Calculated properties

Methoxo(methyl)bis(methylcyclopentadienyl)hafnium adsorbed on bare amorphous HfO2 (1.19 nm² cell) was studied in rev-vdW-DF2//r²SCAN+rVV10 (remark: this method missed its lab check on desorption; crowded by its periodic images; one patch of a glass that a learned potential made; the adsorbed molecule has a nearly broken bond), where its molecular adsorption energy (negative if bound) equals -2.34 eV.